Simulation summary

compound; space group; case; functional; γ_surf [J/m^2]
Hf2Zr5N8 (0001); R-3m; -; r2SCAN; 0.4
MgSO4 (310); I41/amd; -; r2SCAN; 0.5
Ba2AlNbO6 (10-10); P63/mmc; -; r2SCAN; 1.4
MgGa2SiP4; I-4; (102) surface; r2SCAN; 0.8
Cu3HfTa3O12; R-3; (3-2-12) surface; r2SCAN; 0.1
Zr5Al3C (21-32); P63/mcm; -; r2SCAN; 1.9
Ti2Fe4SnSi (112); P4/mmm; -; r2SCAN; 2.0
Al3AsP2 (310); Cmc21; -; r²SCAN+rVV10; 1.0